Calculated properties

At the optPBE-vdW level, neutral Ru on the Ni site (RuNi) (site 2 of 3) in Nb2Ru3Ni3Al4 [P1, triclinic] (36-site supercell) shows a DOS within ~0.4 eV of EF of 0.553 states/eV per atom.
At the HSE06 hybrid DFT level, Co substituting for Pd in Ti6PdIn [Pm-3] (1 in 4) shows a DOS within ~0.4 eV of EF of 0.724 states/eV per atom.
At the r²SCAN+D3(BJ)-ATM+SOC level, a neutral Hf vacancy (site 1 of 2) in Hf4MoC3N2 [R-3m] (30-atom cell) shows a DOS within ~0.4 eV of EF of 0.214 states/eV per atom.
At the HSE06 hybrid DFT level, a substitutional Sb impurity at the Ta site (SbTa) in L12 TaRh3 (1 in every 8 substituted) shows a DOS within ~0.4 eV of EF of 0.383 states/eV per atom.
At the r2SCAN meta-GGA level, RhPdBi4 [P4/mmm, tetragonal] shows a DOS within ~0.4 eV of EF of 0.507 states/eV per atom, a Voigt–Reuss–Hill shear modulus of 23.84 GPa, an E_VRH of 65.51 GPa, an elastic stiffness coefficient c11 of 118.3 GPa, an elastic stiffness coefficient c12 of 80.81 GPa and an elastic stiffness coefficient c13 of 62.17 GPa.
According to HSE06 hybrid DFT, a substitutional In impurity at the Al site (InAl) (next to 6 Al, 6 Ni and 2 Pt) in PtNi2Al3 [Pmmm, orthorhombic] (1 in every 12 substituted) has a DOS within ~0.4 eV of EF of 0.290 states/eV per atom.
At the r2SCAN meta-GGA level, Ti3GaO [Cmcm, orthorhombic] shows a DOS within ~0.4 eV of EF of 0.624 states/eV per atom.
At the SOGGA level, Ga3AlP2Sb2 [R3m] shows a DOS within ~0.4 eV of EF of 0.061 states/eV per atom.
At the HSE06 hybrid DFT level, a substitutional Tl impurity at the Ga site (Tl_Ga) in VGa2Al8 [P-1, triclinic] (1 in every 6 substituted) shows a DOS within ~0.4 eV of EF of 0.315 states/eV per atom.
At the HSE06 hybrid DFT level, a neutral Ba vacancy (next to 9 Ba, 1 In and 3 Mg) in Ba6Mg2In [Fmmm] (27-atom cell) shows a DOS within ~0.4 eV of EF of 0.913 states/eV per atom.
According to r²SCAN+SOC, neutral Hf on the Ir site (HfIr) (11-fold site) in HfIr6Si4 [P-6m2, hexagonal] (33-site supercell) has a DOS within ~0.4 eV of EF of 0.347 states/eV per atom.
At the DFT (PBEsol) level, a neutral vacancy on the S sublattice (VS) (next to 1 Ag and 3 Ti) in Ti3Ag3S8 [R-3m, rhombohedral] (28-site supercell) shows a DOS within ~0.4 eV of EF of 0.491 states/eV per atom.
At the MS2 level, a substitutional Mo impurity at the Nb site (MoNb) (next to 2 Au and 12 Nb) in Nb3Au2 [I4/mmm, tetragonal] (1 in every 15 substituted) shows a DOS within ~0.4 eV of EF of 0.622 states/eV per atom.
At the LDA (VWN) level, a neutral Ti vacancy (site 3 of 3) in TiCu2Al [P4mm] (48-atom cell) shows a DOS within ~0.4 eV of EF of 0.577 states/eV per atom.
According to r2SCAN meta-GGA, TiNb [I4/mmm, tetragonal] has a DOS within ~0.4 eV of EF of 1.589 states/eV per atom.
According to WC, Ru7Rh2Pt [P-6m2] has a DOS within ~0.4 eV of EF of 0.996 states/eV per atom.
At the r2SCAN meta-GGA level, a neutral Ir vacancy (site 1 of 3) in La2Ir5B4 [Fmmm] (33-atom cell) shows a DOS within ~0.4 eV of EF of 0.253 states/eV per atom.
At the r2SCAN meta-GGA level, Nb2Ni9Cu [P4/mmm, tetragonal] shows a DOS within ~0.4 eV of EF of 0.676 states/eV per atom.
According to HSE12s, a neutral vacancy on the Zn sublattice (VZn) in Hf4ZnGaN2 [P-6m2, hexagonal] (32-site supercell) has a DOS within ~0.4 eV of EF of 0.328 states/eV per atom.
At the r2SCAN meta-GGA level, a substitutional S impurity at the B site (SB) (9-fold site) in Ba2Pd5B4 [C2/m, monoclinic] (1 in every 12 substituted) shows a DOS within ~0.4 eV of EF of 0.274 states/eV per atom.
At the HSE06 hybrid DFT level, TaNbW6 [P4/mmm, tetragonal] shows a DOS within ~0.4 eV of EF of 0.336 states/eV per atom.
According to HSE12, a neutral vacancy on the Pd sublattice (VPd) (site 1 of 7) in Pt3Pd13 [Amm2, orthorhombic] (32-site supercell) has a DOS within ~0.4 eV of EF of 0.963 states/eV per atom.
According to optPBE-vdW, a substitutional Ga impurity at the Pd site (GaPd) in delta-Pd2Al3 [P-3m1, trigonal] (1 in every 12 substituted) has a DOS within ~0.4 eV of EF of 0.229 states/eV per atom.
According to r²SCAN+rVV10, a substitutional As impurity at the Mn site (AsMn) in MnCo2Ge [Fm-3m, cubic] (12.5% As-doped) has a DOS within ~0.4 eV of EF of 0.332 states/eV per atom, a degree of spin polarisation around EF of 56.76 %, a net spin magnetization integrated over the cell of 38.2 Bohr magnetons and a largest local magnetic moment (spin contribution) of 3.339 Bohr magnetons.
According to r2SCAN meta-GGA, a neutral Y self-interstitial (Y_i) in YGa3 [Pm-3m, cubic] (32-site supercell) has a DOS within ~0.4 eV of EF of 0.386 states/eV per atom.
According to r2SCAN meta-GGA, a substitutional Sb impurity at the Si site (SbSi) (9-fold site) in La5Si3O [Fmmm, orthorhombic] (1 in every 12 substituted) has a DOS within ~0.4 eV of EF of 0.777 states/eV per atom.
At the DFT (PBEsol) level, W2Ru2CuNi3 [Fmmm] shows a DOS within ~0.4 eV of EF of 0.750 states/eV per atom, a Voigt–Reuss–Hill shear modulus of 117.5 GPa, an E_VRH of 309.3 GPa, a maximum zone-centre vibrational frequency of the computational cell of 259.0 cm^-1, a mixing energy relative to WRuNi2 and WRuCu2 in the P4/mmm structure of 10.33 meV/atom and a Poisson's ratio (Voigt–Reuss–Hill average) of 0.317.
According to OFR2, Ta5NbW6 [Immm, orthorhombic] has a DOS within ~0.4 eV of EF of 0.781 states/eV per atom.
According to r²SCAN+rVV10, a substitutional Ag impurity at the Cu site (AgCu) in Zr3NiCu2Al3 [P31m, trigonal] (1 in every 6 substituted) has a DOS within ~0.4 eV of EF of 0.519 states/eV per atom.
At the HSE06 hybrid DFT level, a neutral Te self-interstitial (Te_i) in Y2TeS [P63/mmc, hexagonal] (32-site supercell) shows a DOS within ~0.4 eV of EF of 0.261 states/eV per atom.
At the r²SCAN+rVV10+SOC level, Sr substituting for Mo in MoP [P3m1] (1 in 18) shows a DOS within ~0.4 eV of EF of 0.400 states/eV per atom.
According to mBEEF, neutral interstitial O (O_i) in Ta8Nb [I4/mmm, tetragonal] (27-site supercell) has a DOS within ~0.4 eV of EF of 1.121 states/eV per atom.